| Crystal | Symmetry | Case | Functional | Remark | Result |
|---|---|---|---|---|---|
| Cu-Zn-In compound Cu<sub>5</sub>Zn<sub>4</sub>In | P4/mmm | - | PBEsol | - | mean atomic volume 13 Å³ per atom |
| GeO2 | P21/c | - | PBEsol | - | m<sub>e</sub>* 0.41 m₀ |
| Ti-Pt-Al compound TiPt<sub>2</sub>Al<sub>5</sub> | I4/mmm | - | EAM (force field) | doubtful: it relaxed to a cell whose proportions differ from the given one's by over 8% | mean atomic volume 16 Å³ per atom |
| KMgBiCl<sub>6</sub> (potassium magnesium bismuth chloride) | P312 | at 3 GPa | HSE06 | - | lattice parameter along the a axis 6.715 Å; unit-cell parameter c 6.182 Å; theoretical density 3.337 g/cm^3; mean nearest-neighbour distance 2.554 Å |
| Ag<sub>4</sub>SnSiS<sub>2</sub>Te<sub>4</sub> | Cm | - | SevenNet-l3i5 (machine-learned potential) | doubtful: it relaxed to a cell whose proportions differ from the given one's by over 8% | mean atomic volume 29 Å³ per atom |
| Ge<sub>2</sub>Ga<sub>2</sub>Se<sub>5</sub> | P-3m1 | - | rev-vdW-DF2 | - | E<sub>f</sub> -0.3 eV/atom |
| MnFe3Co2Ni2 | Amm2 | at 10 GPa | PBEsol | - | DOS near E<sub>F</sub> (about ±0.2 eV) 1.110 states/eV per atom; near-E<sub>F</sub> spin polarization 14.12 %; largest local magnetic moment (spin contribution) 2.188 μ_B |
| LaTa2Fe3 | P4/mmm | spins alternating (100) planes | r²SCAN | doubtful: it includes the strain energy of another functional's geometry | relative energy vs. the run started from ferromagnetic order -25.49 meV per Fe atom |